Computed values

DFT-LDA run on rhombohedral Mg2YCu2Ge2 (No. 166), (11-20)-oriented surface, 10.5 Å film (remark: doubtful: it includes the strain energy of another functional's geometry) finished: surface energy per unit area = 1.32 J/m^2
AM05 run on hexagonal TiAg2 (No. 191), In replacing Ag (InAg), 1 in 18 finished: near-Fermi-level density of states (DOS, window half-width ≈ 0.4 eV) = 0.734 states/eV per atom
r²SCAN run on rhombohedral VMoF6 (No. 148), neutral vacant vanadium site (Va_V), 32-atom cell (remark: doubtful) finished: computed widest gap in the density of states around EF = 0.784 eV
HSE run on rhombohedral Hf4MoC5 (No. 166), neutral C self-interstitial (C_i), 30-atom cell, from the pure elements (remark: doubtful: it includes the strain energy of another functional's geometry) finished: formation energy = 4.20 eV
optB88-vdW run on orthorhombic Mg6Ir (No. 63), In replacing Mg (InMg) (next to 1 Ir and 8 Mg), 1 in 36 finished: near-Fermi-level density of states (DOS, window half-width ≈ 0.4 eV) = 0.445 states/eV per atom
HISS run on Y3Ru2Au (P4/mmm), (110) surface, 9.6 Å film finished: near-Fermi-level density of states (DOS, window half-width ≈ 0.2 eV) = 0.570 states/eV per atom
MACE-MPA-0 (machine-learned potential) run on rhombohedral RbAlSbH (No. 160) finished: isotropic shear modulus μ (Hill approximation) = 15.17 GPa, E_Hill = 38.40 GPa, elastic stiffness coefficient c11 = 54.17 GPa, elastic stiffness coefficient c12 = 24.16 GPa, elastic stiffness coefficient c13 = 11.57 GPa, elastic stiffness coefficient c33 = 46.26 GPa
r²SCAN run on tetragonal Ti2Ru3IrAl2 (No. 123), neutral Ru-on-Ti antisite (RuTi), 32-atom cell finished: average outward breathing displacement of the defect's nearest neighbours = 0.004 Å, largest host-atom relaxation distance = 0.046 Å
HSE run on tetragonal SrAu5Ga (No. 119), (100)-oriented surface, 3.6 Å film finished: electron work function = 4.86 eV
HSE run on tetragonal ordered RuGe0.25Si0.75 (No. 123), (110)-oriented surface, 4.1 Å film finished: computed band gap = 0.00 eV
GGA-PBEsol run on triclinic Sc2ZnVO6 (No. 1), neutral vacant Sc site (Va_Sc) (site 2 of 2), 30-atom cell finished: net μ_spin per cell = 0.000 μ_B, largest single-site spin moment (m_max) = 0.000 μ_B
HSE run on monoclinic ordered GaP0.6As0.4 (No. 8), (010)-oriented surface, 3.9 Å film finished: mean nearest-neighbour (NN) spacing = 2.317 Å, separation of the film's two opposite outermost atomic planes = 2.611 Å, shortest interatomic distance = 2.287 Å
OFR2 run on trigonal HfZr4NbN6 (No. 156) finished: near-Fermi-level density of states (DOS, window half-width ≈ 0.4 eV) = 0.347 states/eV per atom
DFT-LDA run on Ti6C2N (P42/mnm), (100) surface, 7.4 Å film finished: electron work function = 2.78 eV
r²SCAN run on orthorhombic YCo2In (No. 51), Ag replacing In (AgIn), 1 in 8 finished: cell parameter a = 4.964 Å, length of lattice vector b = 3.998 Å, c-axis lattice parameter = 7.272 Å, ⟨dNN⟩ (dopant site, 4-fold coordination) = 2.867 Å, relative change in mean atomic volume = -0.583 %
r²SCAN run on cubic ZnSn2 (No. 225), neutral vacant Sn site (VSn), 24-atom cell finished: average outward breathing displacement of the defect's nearest neighbours = -0.060 Å, largest host-atom relaxation distance = 0.104 Å
PET-OMAD-S (machine-learned potential) run on trigonal Ti3Ta2NbRu6 (No. 164), W replacing Ta (WTa), 1 in 8 finished: substitution energy = 1.45 eV
r²SCAN run on hexagonal Ti6CoGa2 (No. 189), neutral vacant Ti site (VTi) (13-fold site), 27-atom cell finished: average outward breathing displacement of the defect's nearest neighbours = -0.008 Å, largest host-atom relaxation distance = 0.150 Å
rVV10 run on ZrSn2S2Se4 (C2/m) finished: isotropic shear modulus μ (Hill approximation) = 15.77 GPa, E_Hill = 40.84 GPa, ν_VRH = 0.294
DFT-LDA run on triclinic ScSeS (No. 2), (010)-oriented surface, 9.6 Å film finished: valence band maximum below the vacuum level = 5.68 eV
GGA-PBEsol run on orthorhombic Au5Cu3Ni (No. 42) finished: near-Fermi-level density of states (DOS, window half-width ≈ 0.4 eV) = 0.452 states/eV per atom, energy of mixing ΔE_mix (reference states: Au5Cu4 and Au5Ni4, both in space group I4/mmm) = -4.965 meV/atom
rVV10 run on monoclinic NbWS2Te2 (No. 8), 2D sheet, 2 layers finished: near-Fermi-level density of states (DOS, window half-width ≈ 0.2 eV) = 0.651 states/eV per atom
mBEEF run on orthorhombic BaCaZnAs2 (No. 36), (010)-oriented surface, 8.5 Å film (remark: doubtful: it includes the strain energy of another functional's geometry) finished: surface energy per unit area = 0.64 J/m^2
HSE run on orthorhombic manganese tetraboride (No. 58), (010)-oriented surface, 8.0 Å film finished: computed band gap = 0.00 eV
DFT-LDA run on trigonal TiMoSi (No. 157), Hf replacing Ti (HfTi), 1 in 9 finished: near-Fermi-level density of states (DOS, window half-width ≈ 0.4 eV) = 0.841 states/eV per atom
HSE run on monoclinic silver ferrite (No. 15), (001)-oriented surface, 7.4 Å film (remark: doubtful) finished: E_vac − E_CBM = 3.44 eV
r²SCAN run on monoclinic Bi2InS4Cl (No. 12) finished: volume per atom = 24.2 Å³ per atom
DFT-LDA run on MnNiSTe (R3m), sheet, 2 layers (remark: doubtful) finished: electron work function = 4.89 eV
GGA-PBEsol run on hexagonal Y3AuAl3Si2 (No. 189), (10-10)-oriented surface, 6.0 Å film finished: near-Fermi-level density of states (DOS, window half-width ≈ 0.2 eV) = 0.302 states/eV per atom
r²SCAN run on tetragonal Y5Ru4Ni (No. 123), (110)-oriented surface, 4.8 Å film finished: mean nearest-neighbour (NN) spacing = 2.658 Å, separation of the film's two opposite outermost atomic planes = 3.824 Å, shortest interatomic distance = 2.489 Å
rev-vdW-DF2 run on orthorhombic Ti3AgCu4 (No. 25), neutral vacant Cu site (VCu) (next to 4 Ag, 6 Cu and 2 Ti), 32-atom cell finished: near-Fermi-level density of states (DOS, window half-width ≈ 0.4 eV) = 0.857 states/eV per atom
HISS run on tetragonal YRuSi (No. 129), (100)-oriented surface, 6.2 Å film finished: computed band gap = 0.00 eV